Simulation summary

Sr2LaNbO6 [C2/m]
functional: HSE06
computed smallest direct gap: 4.909 eV

HfAg2SeO6 [Fm-3m, #225], on the lattice of Ag2HfTeO6
functional: r2SCANh
computed smallest direct gap: 2.160 eV

La2C2N4ClF [Pm, #6]
functional: HSE06
computed smallest direct gap: 4.875 eV

C6Br6 [P21/c, #14]
functional: TPSSh
computed smallest direct gap: 3.166 eV

In4PAsSb2 [Aem2], at 2 GPa
functional: rSCAN
computed smallest direct gap: 0.196 eV

TiO2 [P63/mmc]
functional: GW (G₀W₀@PBE)
computed smallest direct gap: 5.728 eV
measured: TiO2 (anatase, I41/amd): smallest direct gap = 3.5 eV

C18H16N2O4 [P-1, #2], -3% biaxial strain in the (100) plane
functional: PBEsol0
computed smallest direct gap: 4.301 eV

C6H3I2NSe3 [P-1, #2]
functional: evGW0@r2SCAN
computed smallest direct gap: 1.806 eV

PbI2, 2D sheet, +1% biaxial strain in its plane
functional: LDA
computed smallest direct gap: 2.801 eV

Sr2Sc2O5 [P4/mmm], -3% uniaxial strain along [100], other dimensions held
functional: HSE06
computed smallest direct gap: 3.548 eV
energy relative to the unstrained cell: 7.533 meV/atom
uniaxial stress, positive in tension: -5.144 GPa

Cu2ZnTiS4 [I-4]
functional: WC
computed smallest direct gap: 1.036 eV

BaBiCuTe2Se [Cmc21]
functional: HSE06
computed smallest direct gap: 1.439 eV

Lu2Mg2O5 [P63/mmc, #194]
functional: PBEsol
computed smallest direct gap: 2.580 eV

Ga7InTe2Se6 [P3m1, #156], +2.4% biaxial strain in the (0001) plane, other dimensions held
functional: HSE06+D3
computed smallest direct gap: 0.826 eV
energy relative to the unstrained cell: 9.458 meV/atom
mean in-plane stress, positive in tension: 2.346 GPa

Sn2SeTe [Pmn21, #31], +0.8% uniaxial strain along [100]
functional: GW (G₀W₀@HSE06)
computed smallest direct gap: 1.144 eV

C12H12CrO6 [R3, #146], at 1.5 GPa
functional: RS-DDH
computed smallest direct gap: 5.773 eV

BaCdSeTe [R3m], on the lattice of BaSrSeTe
functional: HSE06
computed smallest direct gap: 1.745 eV

Tl3AsSe3 [R3m, #160], +2.25% uniaxial strain along [1-100], other dimensions held
functional: HSE06@PBE
computed smallest direct gap: 1.088 eV
measured: unstrained Tl3AsSe3 (R3m): band gap = 1.3 eV

Ag2ZnSiS2Se2 [C2]
functional: WC
computed smallest direct gap: 0.792 eV

BiYBa4O8 [Cmmm, #65], on the lattice of Ba4YSbO8
functional: HSE06
computed smallest direct gap: 3.729 eV

Ge2HfSiO8 [Pmmm, #47]
functional: LDA
computed smallest direct gap: 1.660 eV

ZrHfO4 [I41/a, #88], -0.5% biaxial strain in the (001) plane
functional: HSE06@PBE
computed smallest direct gap: 6.304 eV

Al5GaN5As [P1], +2.4% biaxial strain in the (001) plane, other dimensions held
functional: HSE06
computed smallest direct gap: 1.772 eV
hole mass (harmonic mean over directions): 0.719 m_e
energy relative to the unstrained cell: 16.80 meV/atom
mean in-plane stress, positive in tension: 8.819 GPa

Sn2Mo15Se19 [R-3c, #167], -3% biaxial strain in the (0001) plane
functional: CAM-B3LYP
computed smallest direct gap: 2.416 eV
energy relative to the unstrained cell: 8.432 meV/atom
mean in-plane stress, positive in tension: -1.973 GPa